compound; case; functional; remark; O 1s core-level binding energy shift relative to the O average in the defect-free film [eV]
non-crystalline InGaZnO4 formed by cooling at 270 kelvin per picosecond; "O atom (neighbours Ga at 1.88 Å (which has 5 O), In at 2.15 Å (5 O), Ga at 2.15 Å (5 O); 2.63 Å from the defect) at an O vacancy holding one H (charge +1; as H on metal; the missing O was bonded to 1 In, 1 Ga and 2 Zn; nearest metals Ga at 1.9 Å, In at 2.2 Å, Zn at 2.3 Å, Zn at 2.5 Å and Zn at 3.6 Å)"; LAK ΔSCF on r2SCAN geometries; "not checked against measurements; a learned potential made the glass; includes a lasting rearrangement of the glass; without the cell's charged background, about 0.2 eV higher per unit of positive charge"; -0.23